Computed values

Cu2GaNi5 [I4/mmm, no. 139], neutral point defect V_Ni (next to 4 Ga and 8 Ni), 32 atoms per supercell, pure elements as reference by N12 (remark: doubtful: it includes the strain energy of another functional's geometry) → formation enthalpy 1.5 eV
C2SbSiTi4 [P-6m2, no. 187], neutral point defect Sb_Ti (site 1 of 2), 32 atoms per supercell, pure elements as reference by PET-OMAD-S (machine-learned potential) → formation enthalpy 5.2 eV